[r2SCAN on r2SCAN+rVV10 geometries] adsorbate-free Ru(0001), surface Ru atom (bonded to H and 9 Ru; level with the adsorbate-free surface's top heavy atom; one of 2 alike) beside the adsorbed product of the step C5H5* → C5H4* + H* (earlier: Cp is adsorbed alone), θ = 0.99 nm⁻² (remark: the product may have lower forms): ground-state Bader charge of Ru = 0.01 e, Ru Bader charge (core-hole state, incl. hole charge) = -0.27 e
[r2SCAN on r2SCAN+rVV10 geometries] pristine RuAl (110) facet, surface Ru atom (bonded to 6 Al and 4 Ru, and to O of the adsorbate; level with the adsorbate-free surface's top heavy atom; one of 4 alike) beside reacted H2O2 (split into 2 × OH (on Al and Ru)), θ = 1.00 nm⁻² (remark: other products may be lower): ground-state Bader charge of Ru = -1.50 e, Ru Bader charge (core-hole state, incl. hole charge) = -1.38 e